compound; system; theory; remark; result
monoclinic ZrO₂; C_O–C_O center, charge +2, on the O site with 3 Zr at 2.05 to 2.16 Å, atom: C with 1 C at 1.25 Å and 3 Zr at 2.36 to 2.75 Å, part of the defect; r²SCAN ΔSCF; "such values missed their lab check; less sure, as charge may have moved towards the hole"; "C 1s BE shift referenced to the C_i defect with charge +4 -7.93 eV; final-state relaxation contribution to the C 1s BE shift (reference: C interstitial at charge +4) -0.94 eV"
silanol-terminated SiO₂ (α-cristobalite, (101) face) with 4.9 single ≡Si–OH sites per nm²; "C atom (in C4H11O3Si; bonded to 3 H and C; one of 2 alike) of the adsorbed product of the step O-Si(OEt)3* + H2O → O-Si(OH)(OEt)2* + EtOH (earlier: Si(OEt)4 binds at O-H and loses OEt as EtOH), coverage 0.61 × 10¹⁴ cm⁻²"; HSE06 ΔSCF on r²SCAN+rVV10 geometries; "not checked against measurements; the product may have lower forms"; core-level C 1s binding-energy shift (relative to C bonded to 3 H and C in gaseous Si(OEt)4) -0.21 eV
bare (0001)-oriented ruthenium surface; "C atom (in C5H5; bonded to H and 2 C, and to 2 Ru of the surface) of the adsorbed product of the step RuCp2 → Ru(C5H5)* + C5H5*, coverage 0.99 × 10¹⁴ cm⁻²"; r²SCAN ΔSCF on r²SCAN+rVV10 geometries; "not checked against measurements; the product may have lower forms"; "C 1s CLS (reference: C bonded to H, 2 C and Ru in RuCp2 gas, adsorbate-free surface WF added) -0.54 eV; initial-state part of the C 1s shift (relative to C bonded to H, 2 C and Ru in gaseous RuCp2, after adding the adsorbate-free surface's work function) 2.06 eV; final-state (screening) part of the C 1s shift (relative to C bonded to H, 2 C and Ru in gaseous RuCp2, after adding the adsorbate-free surface's work function) -2.60 eV"
bare (111)-oriented iridium surface; "C atom (in CH3N; bonded to 3 H and N) of the adsorbed product of the step NMe2* → NMe* + CH3* (earlier: NMe2 is adsorbed alone), coverage 0.98 × 10¹⁴ cm⁻²"; r²SCAN ΔSCF on r²SCAN+rVV10 geometries; "not checked against measurements; the product may have lower forms"; "core-level C 1s binding-energy shift (relative to C bonded to 3 H and N in gaseous HNMe2, after adding the adsorbate-free surface's work function) -0.86 eV; initial-state part of the C 1s shift (relative to C bonded to 3 H and N in gaseous HNMe2, after adding the adsorbate-free surface's work function) 1.71 eV; final-state (screening) part of the C 1s shift (relative to C bonded to 3 H and N in gaseous HNMe2, after adding the adsorbate-free surface's work function) -2.57 eV"
bare (110)-oriented molybdenum surface; "C atom (bonded to 3 C and Ru; C-C 1.43 to 1.50 Å, C-Ru 2.16 Å) of intact adsorbed (2,4-dimethylpentadienyl)(ethylcyclopentadienyl)ruthenium, coverage 0.89 × 10¹⁴ cm⁻²"; PBEsol ΔSCF on r²SCAN+rVV10 geometries; "not checked against measurements; partly dissociated, with a bond stretched by over 18%"; core-level C 1s binding-energy shift (relative to C bonded to 3 C and Ru in gaseous Ru(EtCp)(dmpd), 1.42, 1.43, 1.50 and 2.23 Å from its heavy neighbours, after adding the adsorbate-free surface's work function) -0.90 eV
amorphous Al₂O₃ with 7.2 OH groups/nm²; "C atom (bonded to 3 H and Si; one of 3 alike) of intact adsorbed SiMe3F, coverage 0.90 × 10¹⁴ cm⁻²"; HSE06 ΔSCF on r²SCAN+rVV10 geometries; "not checked against measurements; one small patch, and a learned potential made the glass; the surface is metastable, as it has a lower form"; core-level C 1s binding-energy shift (relative to C bonded to 3 H and Si in gaseous SiMe3F) -0.16 eV
amorphous InGaZnO₄ with 6.9 OH groups/nm²; "C atom (in C6H15O3Si; bonded to 2 H, O and C; C-O 1.44 Å, C-C 1.52 Å) of the adsorbed product of the step O-H* + Si(OEt)4 → O-Si(OEt)3* + EtOH, coverage 0.86 × 10¹⁴ cm⁻²"; r²SCAN ΔSCF on r²SCAN+rVV10 geometries; "not checked against measurements; one small patch, and a learned potential made the glass; the surface is metastable, as it has a lower form; the product may have lower forms"; "core-level C 1s binding-energy shift (relative to C bonded to 2 H, O and C in gaseous Si(OEt)4) -0.92 eV; initial-state part of the C 1s shift (relative to C bonded to 2 H, O and C in gaseous Si(OEt)4) -0.04 eV; final-state (screening) part of the C 1s shift (relative to C bonded to 2 H, O and C in gaseous Si(OEt)4) -0.88 eV"
bare Si(100), with buckled dimers (p(2×2)); C atom (bonded to 2 H, C and S) of intact adsorbed EtSH, coverage 0.85 per nm²; PBEsol ΔSCF on r²SCAN+rVV10 geometries; "not checked against measurements; at best metastable, as a reacted form is lower; less sure, as electrons probably drifted into a level that the hole pulls down"; core-level C 1s binding-energy shift (relative to C bonded to 2 H, C and S in gaseous EtSH) -0.94 eV
N-incorporated SiO₂ on the polar surfaces of 4H-SiC; "C atom (bonded to 1 O at 1.57 Å and 3 Si at 1.92 to 2.00 Å; 2.0 Å from the defect's centre; 0.8 Å into the 4H-SiC from the interface at the C face (000-1) of 4H-SiC) at interstitial H (charge +1; 0.8 Å into the amorphous SiO2 from the interface at the C face (000-1) of 4H-SiC) in a stack"; r²SCAN ΔSCF on HSE06 geometries; "atoms' shifts narrowly missed their lab check; one small model of the interface"; C 1s BE shift vs. the same atom without the defect 0.84 eV
bare (111)-oriented aluminum surface; "C atom (in C2H6In; bonded to 3 H and In; one of 2 alike) of reacted InMe3 (split into C2H6In (on Al) and CH3 (on Al)), coverage 0.91 × 10¹⁴ cm⁻²"; r²SCAN ΔSCF on r²SCAN+rVV10 geometries; "not checked against measurements; other products may be lower"; "C 1s XPS chemical shift vs. gas-phase In(CH3)3 (C bonded to 3 H and In) after adding the surface's pre-adsorption work function -1.95 eV; initial-state part of the C 1s shift (relative to C bonded to 3 H and In in gaseous InMe3, after adding the adsorbate-free surface's work function) 0.31 eV; final-state (screening) part of the C 1s shift (relative to C bonded to 3 H and In in gaseous InMe3, after adding the adsorbate-free surface's work function) -2.26 eV"
OH-terminated m-HfO₂(-111) (terminal OH: 2.3 nm⁻², bridging OH: 2.3 nm⁻²); "C atom (bonded to 2 H, N and C; one of 3 alike) of intact adsorbed NEt3, coverage 0.76 × 10¹⁴ cm⁻²"; HSE06 ΔSCF on r²SCAN+rVV10 geometries; not checked against measurements; core-level C 1s binding-energy shift (relative to C bonded to 2 H, N and C in gaseous NEt3) -0.45 eV
clean (010)-oriented NiSi surface (Pnma convention, b shorter than a and c); "C atom (in C2F3O; bonded to O and C, and to Si and Ni of the surface) of reacted CF3COOH (split into OH (on Si) and C2F3O (on Ni and Si)), coverage 0.89 × 10¹⁴ cm⁻²"; RPBE ΔSCF on r²SCAN+rVV10 geometries; "not checked against measurements; the thin slab distorts; the surface is metastable, as it has a lower form; other products may be lower"; binding-energy shift ΔE_B of the C 1s level from that of C bound to 2 O and one C in gaseous CF₃COOH after addition of the adsorbate-free surface's work function φ -7.03 eV
clean NiAl(110); "C atom (bonded to 3 H and C; one of 3 alike) of intact adsorbed GaEt3, coverage 1.08 × 10¹⁴ cm⁻²"; r²SCAN ΔSCF on r²SCAN+rVV10 geometries; "not checked against measurements; at best metastable, as a reacted form is lower"; "C 1s binding energy shift relative to C bonded to 3 H and C in gas-phase triethylgallium, after adding the work function of the adsorbate-free surface -1.24 eV; initial-state part of the C 1s shift (relative to C bonded to 3 H and C in gaseous GaEt3, after adding the adsorbate-free surface's work function) 0.80 eV; final-state (screening) part of the C 1s shift (relative to C bonded to 3 H and C in gaseous GaEt3, after adding the adsorbate-free surface's work function) -2.04 eV"
bare β-Ga2O3(010); "C atom (in C2H3O2; bonded to 2 O and C) of reacted acetic acid (split into C2H3O2 (on Ga) and H (on O)), coverage 0.73 per nm²"; PBEsol ΔSCF on r²SCAN+rVV10 geometries; "not checked against measurements; the surface is metastable, as it has a lower form; other products may be lower; less sure, as electrons probably drifted into a level that the hole pulls down"; C 1s core-electron binding energy shift (ΔCEBE) relative to C bound to 2 O and C in an isolated AcOH molecule -0.25 eV
bare (110)-oriented tungsten surface; "C atom (bonded to 2 H and 2 C; one of 2 alike) of intact adsorbed 3-hexyne, coverage 0.88 × 10¹⁴ cm⁻²"; RPBE ΔSCF on r²SCAN+rVV10 geometries; not checked against measurements; core-level C 1s binding-energy shift (relative to C bonded to 2 H and 2 C in gaseous hexyne, after adding the adsorbate-free surface's work function) -1.64 eV
NH₂/NH-terminated β-Si₃N₄(0001) with 6.0 NH₂ nm⁻² and 6.0 NH nm⁻²; "C atom (in C2H10HfN3; bonded to 3 H and N; one of 2 alike) of the adsorbed product of the step N-Hf(NH2)(NMe2)2* + NH3 → N-Hf(NH2)2(NMe2)* + HNMe2 (earlier: Hf(NMe2)4 binds at N-H and loses NMe2 as HNMe2, then NH3 replaces the grafted group's NMe2 with NH2, releasing HNMe2), coverage 0.67 × 10¹⁴ cm⁻²"; r²SCAN ΔSCF on r²SCAN+rVV10 geometries; "not checked against measurements; the product may have lower forms"; "C 1s CLS vs. the C site with one N and 3 H as bonded neighbours in gas-phase TDMAHf -1.85 eV; initial-state contribution to the C 1s core-level shift relative to C bonded to 3 H and N in gas-phase Hf(NMe2)4 -0.99 eV; final-state (FS) term of the C 1s CLS vs. C coordinated by 3 H and N in a free TDMAH molecule -0.86 eV"
bare CoSi2(111), ending in a Si-Co-Si trilayer; "C atom (bonded to 3 H and Si; one of 3 alike) of intact adsorbed SiMe3(NMe2), coverage 0.91 per nm²"; PBEsol ΔSCF on r²SCAN+rVV10 geometries; "not checked against measurements; the hole is probably overscreened in this small cell"; shift in carbon 1s binding energy, after adding the work function of the surface without adsorbate, from that of C bonded to 3 H and one Si in N,N-dimethyltrimethylsilylamine vapour -0.17 eV
bare, unpassivated (001) surface of the C54 polymorph of TiSi₂; C atom (bonded to H, C and N) of intact adsorbed pyrrole, coverage 0.64 × 10¹⁴ cm⁻²; PBEsol ΔSCF on r²SCAN+rVV10 geometries; "not checked against measurements; the thin slab distorts; the surface is metastable, as it has a lower form"; core-level C 1s binding-energy shift (relative to C bonded to H, N and C in gaseous pyrrole, after adding the adsorbate-free surface's work function) -1.77 eV
clean GaAs(110); "C atom (in C2H5; bonded to 3 H and C) of reacted ZnEt2 (split into C2H5Zn (on As) and C2H5 (on Ga)), coverage 0.74 × 10¹⁴ cm⁻²"; PBEsol ΔSCF on r²SCAN+rVV10 geometries; "not checked against measurements; other products may be lower"; core-level C 1s binding-energy shift (relative to C bonded to 3 H and C in gaseous ZnEt2) -1.10 eV